non-crystalline HfO2 with 6.7 surface OH groups per square nanometer, reaction CoCp(CO)2 → Co(C5H5)(CO)* + CO (CoCp(CO)2 = dicarbonyl(cyclopentadienyl)cobalt), 1.19 nm² periodic slab, gas held at 10 Pa | transition-state theory on ωB97M-V//r2SCAN+rVV10 (remark: r2SCAN+rVV10 missed its lab check on sticking probabilities; a higher saddle may lie on the way; one patch of a glass that a learned potential made; other bonds change too; the saddle may be that of another motion) | Arrhenius activation energy Ea with the adsorbed state as initial state, T = 250 °C: 1.16 eV | log10 k_fwd (k_fwd in s⁻¹, adsorbed reactant) at 250 °C: 1.9 | log10 of the reverse rate constant in s⁻¹ at 250 °C: 7.0 | log10 of the reactive sticking probability at 250 °C: -7.3
dried a-SiO2 substrate with strained Si exposed at the surface and free OH at 1.4 groups/nm², reaction [C4H9S]* + Ru(EtCp)2 → EtCp* + [C4H9S]Ru(EtCp) (Ru(EtCp)2 = bis(ethylcyclopentadienyl)ruthenium) at a full inhibitor layer of butanethiol (bound by BuSH → C4H9S* + H*; 0.7 per nm²), 1.45 nm² periodic slab, gas held at 10 Pa | transition-state theory on ωB97M-V//r2SCAN+rVV10 (remark: not checked against measurements; from a constrained structure, not a true saddle; one patch of a glass that a learned potential made; the slab has a lower form; with estimated vibrations) | log10 k_fwd (k_fwd in s⁻¹, adsorbed reactant) at 250 °C: -22.7
bare Cu(111), triethylaluminium adsorbed on a full inhibitor layer of aniline (bound by aniline → C6H6N* + ½ H2; 5.4 per nm²), 1.48 nm² cell | optB88-vdW//r2SCAN+rVV10 (remark: not checked against measurements) | molecular adsorption energy (negative if bound): -0.71 eV
bare W(110) slab, reaction Y(MeCp)3 → C18H20Y* + H* (by C-H scission; Y(MeCp)3 = tris(methylcyclopentadienyl)yttrium) at a full inhibitor layer of (dimethylamino)trimethylsilane (bound by SiMe3(NMe2) → SiC5H14N* + ½ H2; 2.0 per nm²), 1.48 nm² periodic slab, gas held at 10 Pa | transition-state theory on optB88-vdW//r2SCAN+rVV10 (remark: not checked against measurements; assumes that the H is carried off; the inhibitors move aside, over an unknown barrier; with estimated vibrations) | log10(r_net / s⁻¹) per site at 150 °C, competing reactions neglected: -5.3 | log10(r_net / s⁻¹) per site at 250 °C, competing reactions neglected: -4.8 | log10(r_net / s⁻¹) per site at 350 °C, competing reactions neglected: -4.5